| Formula | Case | Theory | Remark | Result |
|---|---|---|---|---|
| amorphous HfO2 with 6.7 OH per nm² | reaction O-H* + HfCl4 → O-HfCl3* + HCl at a full inhibitor layer of octylphosphonic acid (bound by OctPO3H2 + OH* → PC8H17O3* + H* + H2O; 5.0 per nm²), 1.19 nm² cell, gas at 10 Pa | transition-state theory on ωB97M-V//r²SCAN+rVV10 | not checked against measurements; a surface atom is drawn up, over an unknown barrier; from a constrained structure, not a true saddle; one patch of a glass that a learned potential made; the reference layer relaxed to a lower form; with estimated vibrations | log10 k_fwd (k_fwd in s⁻¹, adsorbed reactant) at 250 °C -37.3 |
| W (110), bare | reaction Mo(PhEt)2 → C16H19Mo* + H* (by C-H scission; Mo(PhEt)2 = bis(ethylbenzene)molybdenum) at a full inhibitor layer of aniline (bound by aniline → C6H6N* + ½ H2; 2.7 per nm²), less one molecule per cell,, 10 Pa gas pressure, 1.48 nm² cell | transition-state theory on optB88-vdW//r²SCAN+rVV10 | not checked against measurements; a structure isn't fully relaxed; with estimated vibrations | log10 γ (γ = reaction probability per collision) at 250 °C 0.0 |
| bare TiN(100) | reaction Mo(cht)(CO)3 → C10H7MoO3* + H* (by C-H scission, on the surface's metal atoms; Mo(cht)(CO)3 = tricarbonyl(cycloheptatriene)molybdenum) at a full inhibitor layer of 3-hexyne (bound by hexyne → C6H9* + ½ H2; 2.8 per nm²), 1.78 nm² cell | optB88-vdW//r²SCAN+rVV10 | not checked against measurements | apparent activation energy relative to the separated reactants 1.73 eV; E_TS − E_IS, with the adsorbed state as initial state (IS) 2.52 eV; E_TS(inhibited) − E_TS(uninhibited), each at its best site 2.18 eV |
| α-cristobalite SiO2(101) surface with 4.9 Si-H groups per nm² | reaction Si-H* + Mo(PhEt)2 → Si-Mo(PhEt)(PhEt·H)* (Mo(PhEt)2 = bis(ethylbenzene)molybdenum), 10 Pa gas pressure, 1.63 nm² cell | transition-state theory on optB88-vdW//r²SCAN+rVV10 | r2SCAN+rVV10 missed its lab check on sticking probabilities; a lower path may exist; the path runs on past a lower product; the product can fall back, so it assumes a further step that takes 1 s; the saddle may be that of another motion; with estimated vibrations | lg(r_net / s⁻¹) per site, competing pathways excluded, T = 150 °C -20.4; lg(r_net / s⁻¹) per site, competing pathways excluded, T = 250 °C -19.1; lg(r_net / s⁻¹) per site, competing pathways excluded, T = 350 °C -18.1; lg(r_net / s⁻¹) per site, competing pathways excluded, T = 450 °C -17.4 |
| Ru (0001), bare | reaction [C4H9S]* + TiBr4 → Br* + [C4H9S]TiBr3 at a full inhibitor layer of butanethiol (bound by BuSH → C4H9S* + ½ H2; 5.7 per nm²), 10 Pa gas pressure, 1.57 nm² cell | transition-state theory on rev-vdW-DF2//r²SCAN+rVV10 | not checked against measurements; from a constrained structure, not a true saddle; the top may be a constrained point on the way into the layer; with estimated vibrations | Arrhenius activation energy of the reaction from the adsorbed state at 400 °C 3.29 eV; log10 k_fwd (k_fwd in s⁻¹, adsorbed reactant) at 400 °C -11.8; log10 γ (γ = reaction probability per collision) at 400 °C -24.8 |